formula & space group & method & formation energy [eV per atom] \\
\hline
AlNi$_2$TaTiSi$_3$ & Pmm2 & LDA & -0.45 \\